ordered Sn$_{0.5}$Ge$_{0.25}$Si$_{0.25}$O$_{2}$ (P2/m, no. 10), biaxial ε$_{∥}$ = +0.75%, (001) plane
functional: PBE
maximum first-shell bond length around silicon: 1.912 Å
out-of-plane strain normal to (001): -0.833 %